DFT results

ErCuSb$_2$ [P4/nmm, #129]
functional: r2SCAN
remark: 4f moments left out
magnetic moment: 0.00 μ_B/atom

WP$_2$ [C2/m, #12]
functional: isotropic Eliashberg theory in PBEsol
superconducting T$_c$ within the isotropic approximation to Eliashberg theory: 0.0 K

YRh2Si2 [I4/mmm]
functional: r2SCAN, from the Fermi surface
average plasma frequency: 4.33 eV

LiNiAl$_5$ [P4/mmm, #123]
functional: PBEsol
ρ$_{calc}$: 3.10 g cm⁻³
DOS at the Fermi level: 0.32 per eV per atom

LaNiAsH [P4/nmm, #129]
functional: r2SCAN
electron-phonon resistivity at 300 K: 116.7 micro-ohm cm

YThSb$_2$Te$_2$ [P4mm, #99]
functional: r2SCAN+rVV10
ρ$_{calc}$: 7.83 g cm⁻³
formation energy ΔE$_{cp}$ relative to the most competing phases: -25 meV/atom
cohesive energy: 4.85 eV/atom
DOS at the Fermi level: 0.21 per eV per atom

ScHfN2 [P63/mmc]
functional: r2SCAN
remark: the magnetic order is undecided
maximum magnetic moment on an individual atom: 0.06 μB
volume magnetization μ$_{0M}$: 0.05 T
abs(P(E$_F$)): 21 %

Y$_2$BiThO$_4$ [P4/mmm, #123]
functional: r2SCAN
E$_{form}$: -3.40 eV/atom

Na$_5$Ir$_2$HF$_{12}$ [P1, #1]
functional: r2SCAN
E$_{form}$: -2.30 eV/atom

LiBr$_2$ [I4/mmm, #139]
functional: r2SCAN
high-frequency dielectric constant: 3.25

LiGaH$_4$ [I$\bar{4}$, #82]
functional: r2SCAN+rVV10
ρ$_{calc}$: 1.68 g cm⁻³
cohesive energy: 2.46 eV/atom

PbBi2Po4 [R-3m]
functional: r2SCAN+rVV10
volume per atom: 37.2 A^3/atom